Task: estimate the r2SCAN molecular dynamics result for a recoiling Mo atom in molybdenum disulfide (MoS$_{2}$) (2H polytype, bonded to 6 S, 150-atom cell at 0 K, at r2SCAN+rVV10's lattice, kicked along [-1 0.52 0.48 0.11], 36° from pointing at a bonded neighbour, on a line that passes 0.9 Å from the Mo atom 3.0 Å ahead, one trajectory after a recoil of 32.6 eV).
Answer: t(E$_{pot}$,max) 124.4 fs, displacement of the primary knock-on atom from its lattice site at maximum potential energy 2.81 Å, minimum Mo–Mo distance reached in the cell 1.76 Å, minimum Mo–S distance reached in the cell 1.84 Å and minimum S–S distance reached in the cell 1.77 Å